Calculated properties

compound, case, method, remark, "binding energy of the Cu 2p3/2 photoemission line (zero at the Fermi level, calibrated using one measured line) [eV]", XPS chemical shift of Cu 2p3/2 from the substrate component [eV]
bare Cu(111) slab, "surface Cu atom (bonded to 9 Cu, and to In of the adsorbate; level with the adsorbate-free surface's top heavy atom; one of 3 alike) beside intact adsorbed (3-dimethylaminopropyl)dimethylindium, areal coverage of 1.14 per square nanometer", PBEsol ΔSCF on r2SCAN+rVV10 geometries, "its lab check passed, but had no case like this; partly dissociated, with a bond stretched by over 18%; at best metastable, as a reacted form is lower", 932.64, -0.17